r2SCAN+rVV10 predicts that Ni<sub>3</sub>GeTe<sub>2</sub> (#194) has a calculated band gap with SOC of 0.00 eV.
HSE06 predicts that MgTa<sub>6</sub>C<sub>3</sub>S<sub>6</sub> (#12) has a calculated band gap with SOC of 0.00 eV.
r2SCAN+rVV10 predicts that La<sub>6</sub>SbTe<sub>5</sub> (#12) has a calculated band gap with SOC of 0.00 eV.
r2SCAN+rVV10 predicts that La<sub>2</sub>YSb<sub>3</sub> (#164) has a calculated band gap with SOC of 0.00 eV.
HSE06 predicts that Ca<sub>2</sub>Ni<sub>3</sub>PtP<sub>4</sub> (#115) has a calculated band gap with SOC of 0.00 eV.
HSE06 predicts that PdAuSb (I4mm) has a calculated band gap with SOC of 0.00 eV.
r²SCAN gives Pd<sub>3</sub>Cu<sub>6</sub>Au (#11) a calculated band gap with SOC of 0.00 eV.
r²SCAN gives SrPt2Au10 (Fmmm) a calculated band gap with SOC of 0.00 eV.
r²SCAN gives Ta3Nb (P4/mmm) a calculated band gap with SOC of 0.00 eV.
r²SCAN gives ZrRhPdPt (#47) a calculated band gap with SOC of 0.00 eV.
HSE06 gives Sr<sub>4</sub>MnSn<sub>3</sub>O<sub>12</sub> (#229) a calculated band gap with SOC of 3.23 eV.
HSE06 predicts that Y<sub>3</sub>Sb<sub>2</sub>As (#139) has a calculated band gap with SOC of 0.00 eV.
r²SCAN gives HfPt<sub>6</sub>Sb (#123) a calculated band gap with SOC of 0.00 eV.
r²SCAN gives Ce<sub>2</sub>Ru<sub>2</sub>Pb (#65) a calculated band gap with SOC of 0.00 eV.
r²SCAN predicts that La<sub>2</sub>Co<sub>3</sub>IrAs<sub>4</sub> (#115) has a calculated band gap with SOC of 0.00 eV.
r²SCAN predicts that Ti<sub>10</sub>MnSb<sub>5</sub> (#97) has a calculated band gap with SOC of 0.00 eV.